Relaxed structures from a DFT study of the reaction GeH3CH3(g) → GeH2CH3* + H* (dissociative adsorption) at neighbouring atoms of two dimers in one row (bare Si and bare Si) on clean Si(001)-2×1

They can include metastable forms and reference structures, such as a clean host or a free molecule. Learned potentials proposed many of the starting structures, and made any amorphous part.

A slab (CGeH38Si112), relaxed in r2SCAN+rVV10 with the first 64 atoms held:
152
Lattice="15.3748 0 0 0 15.3748 0 0 0 27.5" pbc="T T F"
H 1.922 0.789 6
H 5.766 0.789 6
H 9.609 0.789 6
H 13.453 0.789 6
H 1.922 3.055 6
H 5.766 3.055 6
H 9.609 3.055 6
H 13.453 3.055 6
H 1.922 4.633 6
H 5.766 4.633 6
H 9.609 4.633 6
H 13.453 4.633 6
H 1.922 6.899 6
H 5.766 6.899 6
H 9.609 6.899 6
H 13.453 6.899 6
H 1.922 8.476 6
H 5.766 8.476 6
H 9.609 8.476 6
H 13.453 8.476 6
H 1.922 10.742 6
H 5.766 10.742 6
H 9.609 10.742 6
H 13.453 10.742 6
H 1.922 12.32 6
H 5.766 12.32 6
H 9.609 12.32 6
H 13.453 12.32 6
H 1.922 14.586 6
H 5.766 14.586 6
H 9.609 14.586 6
H 13.453 14.586 6
Si 1.922 1.922 6.968
Si 5.766 1.922 6.968
Si 9.609 1.922 6.968
Si 13.453 1.922 6.968
Si 1.922 5.766 6.968
Si 5.766 5.766 6.968
Si 9.609 5.766 6.968
Si 13.453 5.766 6.968
Si 1.922 9.609 6.968
Si 5.766 9.609 6.968
Si 9.609 9.609 6.968
Si 13.453 9.609 6.968
Si 1.922 13.453 6.968
Si 5.766 13.453 6.968
Si 9.609 13.453 6.968
Si 13.453 13.453 6.968
Si 0 1.922 8.327
Si 3.844 1.922 8.327
Si 7.687 1.922 8.327
Si 11.531 1.922 8.327
Si 0 5.766 8.327
Si 3.844 5.766 8.327
Si 7.687 5.766 8.327
Si 11.531 5.766 8.327
Si 0 9.609 8.327
Si 3.844 9.609 8.327
Si 7.687 9.609 8.327
Si 11.531 9.609 8.327
Si 0 13.453 8.327
Si 3.844 13.453 8.327
Si 7.687 13.453 8.327
Si 11.531 13.453 8.327
Si 3.879 0 9.694
Si 7.651 0 9.693
Si 11.572 0 9.676
Si 15.328 0 9.675
Si 3.89 3.844 9.674
Si 7.649 3.844 9.676
Si 11.571 3.841 9.691
Si 15.338 3.843 9.693
Si 3.879 7.688 9.692
Si 7.652 7.688 9.692
Si 11.575 7.688 9.672
Si 15.328 7.688 9.674
Si 3.89 11.531 9.674
Si 7.648 11.53 9.677
Si 11.566 11.531 9.695
Si 15.336 11.531 9.694
Si 1.903 0.001 10.941
Si 9.623 -0.001 10.944
Si 1.94 3.843 10.938
Si 9.601 3.84 10.941
Si 1.903 7.687 10.938
Si 9.628 7.688 10.937
Si 1.938 11.532 10.937
Si 9.595 11.525 10.95
Si 13.45 0.001 11.127
Si 5.769 3.845 11.125
Si 13.451 7.687 11.125
Si 5.768 11.531 11.126
Si 5.765 0.002 11.157
Si 13.453 3.845 11.159
Si 5.765 7.689 11.154
Si 13.45 11.53 11.159
Si 1.922 1.923 12.269
Si 9.608 1.92 12.272
Si 1.919 5.764 12.264
Si 9.617 5.762 12.254
Si 1.915 9.61 12.264
Si 9.607 9.604 12.273
Si 1.92 13.452 12.267
Si 9.607 13.452 12.27
Si 5.772 5.755 12.546
Si 5.767 13.44 12.549
Si 5.767 1.938 12.55
Si 13.449 1.909 12.552
Si 13.443 5.781 12.551
Si 5.77 9.622 12.55
Si 13.44 9.593 12.552
Si 13.447 13.467 12.55
Si 0.104 1.811 13.803
Si 11.422 1.813 13.807
Si 3.74 2.041 13.803
Si 7.791 2.04 13.808
Si 3.74 5.657 13.792
Si 7.82 5.67 13.761
Si 0.101 5.877 13.798
Si 11.416 5.895 13.806
Si 0.098 9.496 13.799
Si 11.416 9.476 13.813
Si 3.735 9.728 13.793
Si 7.806 9.701 13.791
Si 3.738 13.346 13.798
Si 7.792 13.341 13.805
Si 0.101 13.567 13.799
Si 11.42 13.563 13.805
Si 2.865 0.006 14.532
Si 8.663 0.003 14.538
Si 0.979 3.846 14.535
Si 10.55 3.857 14.523
Si 2.862 7.692 14.52
Si 0.97 11.531 14.53
Si 10.554 11.518 14.524
Si 8.591 7.679 14.707
Si 8.327 3.869 15.24
Si 8.334 11.52 15.243
Si 0.643 0 15.259
Si 10.885 0 15.26
Si 3.206 3.853 15.261
Si 0.644 7.687 15.254
Si 10.919 7.683 15.323
Si 3.195 11.536 15.255
H 5.768 6.455 16.156
H 7.951 7.653 16.337
H 5.6 9.61 16.384
Ge 6.539 7.378 17.087
C 5.739 9.114 17.344
H 4.763 8.989 17.815
H 6.37 9.736 17.975
H 7.008 6.677 18.353
